DFT results

Calculations on Nb$_2$CP MAX phase (r2SCAN structure) with HSE06 + Boltzmann transport with a constant mean free path (remark: not checked against measurements) yield an orbital magnetoresistance with the field perpendicular to the current (three-axis average, field × mean free path = 100 T nm) of 1.0 %, an orbital magnetoresistance with the field perpendicular to the current (three-axis average, field × mean free path = 1000 T nm) of 30 %, a three-axis-averaged longitudinal orbital magnetoresistance at Bλ = 100 T·nm of 0.38 % and a three-axis-averaged longitudinal orbital magnetoresistance at Bλ = 1000 T·nm of 12 %.

With transition-state theory on r2SCAN+rVV10, we obtain for butanethiol adsorbed on (3 NH$_2$ + 1 NH$_3$) per 4 top Al atoms on AlN(0001) (1.00 nm² cell, gas at 10 Pa) (remark: not checked against measurements; the polar slab has an unscreened field) a log10 of the equilibrium fractional coverage of the molecular (non-dissociated) precursor state at 250 °C, ignoring its reactions of -8.4.

With r2SCAN, we obtain for an O atom (of a hydroxyl; neighbours Zn at 2.09 Å (which has 4 O), Zn at 2.10 Å (4 O), In at 2.21 Å (5 O); H at 0.983 Å; 0.98 Å from the defect) at an O vacancy holding two H (charge +2; as one H on metal and a hydroxyl; the missing O was bonded to 3 In and 1 Ga; nearest metals Ga at 1.8 Å, In at 2.3 Å, In at 2.3 Å, In at 2.3 Å and In at 3.5 Å) in amorphous oxide with a metal composition of In:Ga:Zn = 5:1:3 (remark: not checked against measurements; a learned potential made the glass; without the cell's charged background, about 0.2 eV higher per unit of positive charge; with the core hole its sign may differ) an O 1s binding energy shift in the initial-state approximation, relative to the O mean in the pristine film of 0.95 eV and an initial-state ΔBE(O 1s) vs. the same atom without the defect of 1.14 eV.

With ωB97M-V//r2SCAN+rVV10, we obtain for the reaction NH3(g) + CH3* → NH2* + CH4(g) (exchange with a surface group; the molecule's H atom bonds to the surface group's C atom, and the rest of the molecule stays on the surface) at a surface Ga atom on otherwise bare GaN(10$\bar{1}$0) with its in-plane lattice constants changed by −3.0% (a neighbouring N bears H, 1.24 nm² cell) (remark: not checked against measurements) a precursor-state adsorption energy before reaction (negative = bound) of -1.74 eV, an overall reaction energy, from separated reactants to separated products of -0.73 eV, an energy of the adsorbed products relative to the separated reactants, before desorption of -1.03 eV and an E$_{des}$ of the gaseous product of 0.30 eV.

Calculations on solid Ga(C9H19N)(C3HF6O)3 (C9H19N has SMILES CC1(C)CCCC(C)(C)N1, C3HF6O has SMILES [O-]C(C(F)(F)F)C(F)(F)F) (molecular crystal, space group P21/c, 4 formula units per primitive cell, hypothetical packing copied from the In analogue) with r2SCAN+rVV10//rev-vdW-DF2 (remark: the same calculation in rev-vdW-DF2 missed its lab check on differences between like compounds) yield a magnitude of the static lattice energy (vibrations neglected) of 158.2 kJ mol⁻¹ and a ΔH$_{subl}$ at 298 K (est., static energy less 2RT) of 153.3 kJ mol⁻¹.

With LDA on r2SCAN+rVV10 geometries, we obtain for a wurtzite Al$_{0.67}$Sc$_{0.33}$N(0001) capacitor with short-circuited Al(111) electrodes (8 cation planes thick, ordered alloy with zigzag chains of the rarer cation, fcc Al strained to fit the film, abrupt single-domain model, with 1 N removed and 1 O added for each outermost cation at its top interface, polarized toward the top interface) (remark: not checked against measurements; an electrode reconstructed; an electrode reconstructed in the reference capacitor; includes any change in the interface's reconstruction) an energy change from the stoichiometric interface (relative to N2 and O2 at 0 K, uncorrected) of -2.24 eV per N replaced.

With r2SCAN + T-matrix and Boltzmann transport, we obtain for a vacancy on N's site in beta-Si$_3$N$_4$ (6h N site, charge +1, no free-carrier scattering, 1e20 defects/cm³) (remark: this method missed its lab check on dopants that give free carriers; the defect's scattering is probably a little low; this method makes the pure crystal's conductivity far too high; a lower structure may have been missed; this charge state may not be the stable one) an in-plane (⊥ c) lattice thermal conductivity at 300 K of 70.2 W/m·K and a lattice thermal conductivity along the c axis at 300 K of 124 W/m·K.

Calculations on the etch step (*O)3Si(OH) + HF(g) + HF(g) → (*O)2SiF(OH) + *OH + HF(g) (HF breaking the Si-O back bond, with a second HF as the proton's relay) on amorphous SiO$_2$ surface with 1.4 free OH/nm² (at the Si that starts bonded to O at 1.62, O at 1.64, O at 1.64 and O at 1.66 Å, whose 1.66 Å bond breaks, 1.45 nm² cell) with r2SCAN+rVV10 (remark: not checked against measurements; one patch of a glass that a learned potential made; one site of one small amorphous model; other bonds change too; the surface is metastable, as it has a lower form) yield an energy of the separated products relative to the separated reactants of -2.25 eV, a reaction energy before product desorption (relative to isolated reactants) of -2.87 eV and a desorption energy of the gas-phase product of 0.63 eV.